According to r²SCAN+rVV10, the reaction Hf-O + NH3 → Hf-NH2 + H-O of one molecule with one Hf-O bond in a-La2Hf2O7 (in the product, for one typical 2.02 Å Hf–O bond, with the attacked Hf bonded to 6 O and the leaving O to 2 Hf and 1 La at 104° and 138° to the bond) (remark: a learned potential made the glass; other bonds change too; the attacked bond doesn't fully break) has a Bader charge on the attacked Hf atom of 2.60 e, a Bader effective charge of the departing O atom of -1.37 e, a Bader charge of the nitrogen from the molecule of -1.39 e and a partial charge (Bader) on the transferred H of 0.64 e.
At the r²SCAN+rVV10 level, the reaction Hf-O + HBr → Hf-Br + H-O of one molecule with one Hf-O bond in amorphous HfSiO4 (at one 2.11 Å bond picked as typical, with the attacked Hf bonded to 6 O, and the leaving O to 1 Si and 2 Hf at angles of 92° and 135° to the bond, at the transition state) (remark: a learned potential made the glass; the attacked bond doesn't fully break) shows a Bader charge on the attacked Hf atom of 2.68 e, a Bader effective charge of the departing O atom of -1.50 e, a Bader charge of the bromine from the molecule of -0.20 e and a partial charge (Bader) on the transferred H of 0.22 e.